* triclinic KAuSe2O8 in P-1: r2SCAN meta-GGA (remark: doubtful: the cell's symmetry or starting geometry may have kept it from a lower structure) static k value 5.1
* Sr2MgPbTe4 in P2/m: DFT (PBEsol) static k value 20.3
* tetragonal KAuH3 in I4/mmm: DFT (PBEsol) (remark: doubtful) static k value 13.4
* 10H-zinc sulfide, (11-20)-plane biaxial strain: -0.75%: r2SCAN meta-GGA static k value 8.4 [measured: unstrained ZnS (phase not stated): static permittivity 8.3 (bulk value)]
* trigonal Mg4GeSiO8 in P3m1: DFT (PBEsol) static k value 8.3
* thortveitite (scandium disilicate) in C2/m, (100)-plane biaxial strain: +3%: DFT (PBEsol) static k value 11.3
* hexagonal BaZnBO3F in P-6, (11-20)-plane biaxial strain: +3%: r²SCAN+D3(BJ)-ATM static k value 11.6
* monoclinic calcium metaplumbate in C2/m: DFT (PBEsol) (remark: doubtful) static k value 13.2
* chalcopyrite zinc germanium phosphide, strained +3.38% in shear between [100] and [001]: DFT (PBEsol) (remark: doubtful) static k value 13.9 [measured: unstrained ZnGeP2 (chalcopyrite, I-42d): static permittivity 11.48]
* orthorhombic MgCd2Zn2S5 in Imm2: r2SCAN meta-GGA static k value 8.4
* cubic K2LiGaF6 in Fm-3m: DFT (PBEsol) static k value 8.5
* monoclinic Cd2Si2P3Sb in C2: r2SCAN meta-GGA (remark: doubtful) static k value 13.5
* tetragonal K2AlGaTe4 in I-42m: DFT (PBEsol) (remark: doubtful) static k value 10.8
* rhombohedral LiAgTa2O6 in R3: r2SCAN meta-GGA static k value 53.0
* CdZn3SSe3 in P3m1, on the lattice of MgZn3SSe3: r2SCAN meta-GGA static k value 9.1
* LaTlSeTe in R3m: DFT (PBEsol) static k value 20.3
* cubic Ba2ScSbO6 in Fm-3m: DFT-LDA static k value 20.9 [measured: Ba2ScSbO6 (tetragonal): static permittivity 24.3 (at 1 MHz)]
* rhombohedral potassium lanthanum sulfide in R-3m, +3% [1-100] uniaxial strain: r2SCAN meta-GGA static k value 12.5
* pyrite platinum pernitride, -0.75% [001] uniaxial strain: r2SCAN meta-GGA static k value 18.9
* orthorhombic barium aluminate in Ama2, (001)-plane biaxial strain: +2%, cell clamped out of plane: r2SCAN meta-GGA static k value 13.1
* cubic BeSe2 in Pa-3: DFT (PBEsol) (remark: doubtful) static k value 25.1
* orthorhombic Ga2Al2As3Sb in Fmm2: DFT (PBEsol) (remark: doubtful) static k value 14.6
* monoclinic SrZnNCl in Cm: DFT (PBEsol) static k value 15.6
* rhombohedral ScNaTe2 in R3m: DFT (PBEsol) (remark: doubtful) static k value 16.6